[r2SCAN+rVV10] α-cristobalite SiO2(101) surface with 4.9 single silanol groups/nm², reaction O-H* + Ge(OEt)4 → O-Ge(OEt)3* + EtOH (first ligand exchange), 1.63 nm² cell: TS bond length of the new H-O bond = 1.22 Å, TS bond length of the new Ge-O bond = 2.12 Å, saddle-point distance R(O···H) of the bond broken in the reaction = 1.20 Å, saddle-point distance R(Ge···O) of the bond broken in the reaction = 1.88 Å, lower bound on the magnitude of the TS imaginary frequency = 860 1/cm